First-principles data

- trisilicon tetranitride, primary knock-on silicon atom, β-Si3N4 structure, bonded to 4 N, 182-atom cell at 0 K, kicked along [-0.11 -0.13 0.24 1], 23° from pointing at a bonded neighbour, on a line that passes 0.7 Å from the N atom 1.6 Å ahead: r²SCAN molecular dynamics (remark: not checked against measurements; from the kinematics of one head-on collision with a free atom) E_min of H ions to transfer E_d (any surviving defect) 402 eV, E_min of He ions to transfer E_d (any surviving defect) 123 eV, E_min of B ions to transfer E_d (any surviving defect) 67.0 eV, E_min of F ions to transfer E_d (any surviving defect) 55.9 eV, E_min of Ar ions to transfer E_d (any surviving defect) 55.5 eV, E_min of As ions to transfer E_d (any surviving defect) 67.8 eV